Computed values

crystal	space group	system	functional	result
PbBPO5	P3221	-	RS-DDH	calculated band gap 7.00 eV
monoclinic HfTi₃C₂Si₂	Pm, monoclinic	neutral Si vacancy (10-fold site), 32 atoms per supercell	rev-vdW-DF2	density of states within about 0.4 eV of the Fermi level 0.462 states/eV per atom